* Sr₃Sc₂IrO₉ (space group P3̄m1): r2SCAN magnitude of m_s(Ir) with SOC 1.06 μ_B
* WMoCr₂ (space group P4/mmm): r2SCAN magnitude of m_s(W) with SOC 0.20 μ_B, magnitude of m_s(Mo) with SOC 0.27 μ_B, magnitude of m_s(Cr) with SOC 0.43 μ_B, total spin moment (SOC included) 0.28 μB per formula unit
* TlNiP₃O₉ (space group R3): r2SCAN+U magnitude of m_s(Ni) with SOC 1.75 μ_B, total spin moment (SOC included) 2.00 μB per formula unit
* Fe₂Pt₃Cu (space group P4/mmm): r2SCAN magnitude of m_s(Fe) with SOC 3.30 μ_B, total spin moment (SOC included) 7.31 μB per formula unit